r²SCAN run on PbYbF5 in C2/c finished: magnetic moment per atom = 0.1 μB/atom
r²SCAN run on O6PbRu2 in P-31m, no. 162 finished: magnetic moment per atom = 0.0 μB/atom
r²SCAN run on N2RuSr2 in C2/m, no. 12 finished: magnetic moment per atom = 0.0 μB/atom
r²SCAN run on F12K4Mg3Na in Im-3m, no. 229 finished: magnetic moment per atom = 0.1 μB/atom
r²SCAN run on Ge2V in P6222, no. 180 finished: magnetic moment per atom = 0.1 μB/atom
r²SCAN run on ordered SrIn0.5Ga0.5 in P21/m, no. 11 finished: magnetic moment per atom = 0.0 μB/atom
r2SCAN+U+rVV10 run on TlYCrCl6 in C2 finished: magnetic moment per atom = 0.4 μB/atom
r2SCAN+U run on Ba4AgCuO6 in Cmcm finished: magnetic moment per atom = 0.0 μB/atom
r²SCAN run on GdRhSi3 in I4mm, no. 107 finished: magnetic moment per atom = 0.0 μB/atom
r²SCAN run on LiCoAs in P4/nmm finished: magnetic moment per atom = 0.0 μB/atom
r²SCAN run on NiPd2 in Immm finished: magnetic moment per atom = 0.5 μB/atom
r²SCAN run on V3CrPt12 in P4/mmm finished: magnetic moment per atom = 0.4 μB/atom
r²SCAN run on Co2Ga3IrZr3 in P-62m, no. 189 finished: magnetic moment per atom = 0.0 μB/atom
r²SCAN run on Ni4UZn in F-43m, no. 216 finished: magnetic moment per atom = 0.0 μB/atom
r2SCAN+U run on ferropseudobrookite (FeO5Ti2) finished: magnetic moment per atom = 0.0 μB/atom
r²SCAN run on CrGeTa in P-62m, no. 189 finished: magnetic moment per atom = 0.8 μB/atom
r²SCAN run on BaCaNiSr2 in P4/mmm, no. 123 finished: magnetic moment per atom = 0.0 μB/atom
r2SCAN+U run on Ce2Cl12Cs5 in C2/m, no. 12 finished: magnetic moment per atom = 0.1 μB/atom
r2SCAN+U run on F6FrNiZn in Imma, no. 74 finished: magnetic moment per atom = 0.0 μB/atom
r²SCAN run on O9Pa3Pu2 in I-4m2, no. 119 finished: magnetic moment per atom = 0.9 μB/atom
r²SCAN run on CoMn2Rh in Imm2, no. 44 finished: magnetic moment per atom = 0.0 μB/atom
r²SCAN run on AuMn3Ti4 in P4/mmm, no. 123 finished: magnetic moment per atom = 0.2 μB/atom
r²SCAN run on As2MnNaTc in I-4m2, no. 119 finished: magnetic moment per atom = 0.7 μB/atom
r²SCAN run on Rh5TiV2 in Pbam, no. 55 finished: magnetic moment per atom = 0.0 μB/atom
r²SCAN run on Y2NiPt2 in Immm finished: magnetic moment per atom = 0.1 μB/atom
r2SCAN+U+rVV10 run on MnGa2Br6Cl2 in C2/m finished: magnetic moment per atom = 0.0 μB/atom
r2SCAN+U run on Cu2EuF8Li in I422, no. 97 finished: magnetic moment per atom = 0.7 μB/atom
r²SCAN run on ordered Zr0.5Ti1.5S3 in P-31c, no. 163 finished: magnetic moment per atom = 0.0 μB/atom
r²SCAN run on CuCoSe4 in P21/c finished: magnetic moment per atom = 0.1 μB/atom
r2SCAN+U run on BiCrGeO5 in P-1 finished: magnetic moment per atom = 0.0 μB/atom
r²SCAN run on CuGaMnPd in F-43m, no. 216 finished: magnetic moment per atom = 1.0 μB/atom
r2SCAN+rVV10 run on PaHI2 in P63/mmc finished: magnetic moment per atom = 0.0 μB/atom